DFT results

the hexagonal ScInAl(112̄0) surface (P6̄m2) (11.6 Å slab) was studied in WC, where its DOS within ~0.2 eV of EF equals 0.593 states/eV per atom.
Within HSEsol, a 2D sheet of rhombohedral SnPS₃ (R3̄) (1-layer) is found to have a valence band maximum below the vacuum level of 6.2 eV.
Within HSE, Zn incorporated on the Al sublattice (site 5 of 6) in trigonal Al₆P₅Sb (P3m1) (with 5.56% zinc) (remark: doubtful: the k-mesh, or the interpolation on it, may be too coarse) is found to have a computed widest band gap in the vicinity of the Fermi level of 0.785 eV.
Cl incorporated on the Se sublattice in tetragonal ordered In₀.₅Al₀.₅Se (I4/mcm) (1 in every 16 substituted) was studied in GGA-PBEsol, where its DOS within ~0.4 eV of EF equals 0.054 states/eV per atom.
Within HSE, the tetragonal CaZn₂Al₂(100) surface (I4/mmm) (6.1 Å slab) is found to have a DOS within ~0.2 eV of EF of 0.497 states/eV per atom.
Within r2SCAN+SOC, a sheet of Pt2SSe3 (P21/m) (2 layers) is found to have a valence band maximum below the vacuum level of 5.4 eV.
monoclinic RhMn₂NiSe₈ (C2/m) was studied in rVV10 (remark: not the ground state), where its total magnetic moment per atom equals 0.4 μ_B/atom.
Within PBEsol+D3(BJ), Ge4Sn5SiC6 (Cm) (remark: doubtful: it includes the strain energy of another functional's geometry) is found to have an enthalpy of mixing ΔH_mix from the Pm end members Ge₂Si₃C₃ and Ge₂Sn₃C₃ of 12.97 meV per atom.
Within LDA, the tetragonal Ti₂V₂Mn(101) surface (I4/mmm) (11.8 Å slab) is found to have a workfunction of 3.6 eV.
Ga substituting for Ru in RuB2 (Pmmn) (1 in 8) was studied in LDA, where its DOS within ~0.4 eV of EF equals 0.281 states/eV per atom.
Within GGA-PBEsol, the rhombohedral MnCo₃(0001) surface (R3̄m) (15.8 Å slab) (remark: doubtful: the cells may be in different spin or electronic states, so their differences needn't come from the stated change) is found to have a max. atomic spin moment ms of 2.461 Bohr magnetons.
Within r²SCAN, Br incorporated on the Te sublattice (next to 3 Hf) in a sheet of Hf₂TiSe₂Te₄ (1 in every 12 substituted) is found to have a lattice parameter along the a axis of 3.846 angstrom, a lattice parameter b of 20.01 angstrom, a vertical height h between the lowest and highest atoms of 3.632 angstrom, a mean distance between the dopant and its 3 nearest neighbours of 2.846 angstrom and a ΔA_atom/A_atom of -0.440 %.
A neutral Cr-on-Mn antisite in CrMnFeGa (F-43m) (32-atom cell, from the pure elements) was studied in r²SCAN (remark: doubtful: the cells may be in different spin or electronic states, so their differences needn't come from the stated change), where its formation enthalpy equals -1.0 eV.
Within BEEF-vdW, Ge incorporated on the Sn sublattice in tetragonal Ba₂Au₇Sn (P4̄m2) (1 in every 4 substituted) (remark: doubtful: it relaxed to a cell whose proportions differ from the given one's by over 8%) is found to have a DOS within ~0.4 eV of EF of 0.359 states/eV per atom.
the orthorhombic Ta₂Au(010) surface (Fmmm) (10.6 Å slab) was studied in r2SCAN+D3(BJ)-ATM+SOC, where its DOS within ~0.2 eV of EF equals 0.808 states/eV per atom.
cubic Pd₅O₈ (F4̄3m) was studied in HSE, where its CBM effective mass equals 0.87 m0.